Calculated properties

crystal; system; theory; remark; BE(Hf 4f7/2) relative to E_vac of the surface prior to adsorption (single-line experimental calibration) [eV]
fluorinated monoclinic HfO2(-111), with 18.3 F per nm²; "surface Hf atom (bonded to 4 F and 4 O; 2.2 Å below the adsorbate-free surface's top heavy atom) beside intact adsorbed EtSH, coverage 0.76 per nm²"; r2SCAN ΔSCF on r2SCAN+rVV10 geometries; "its lab check passed, but had no case like this; the surface is metastable, as it has a lower form; its calibration, in a metal, may not carry over; a bond of the surface opens; less sure for a transition metal in a compound"; 24.77